Within r2SCAN0, chalcopyrite ZnSnP2 in I-42d is found to have a formation energy from the elements of -0.30 eV/atom. In the lab, it shows a formation enthalpy of -86.6 kJ/mol.
EuIn2As2 (europium indium arsenide) in P6_3/mmc was studied in PBE+D3, where its longitudinal velocity of sound equals 3.62 km/s, its transverse sound velocity vt equals 2.03 km/s and its Debye temperature equals 224 K.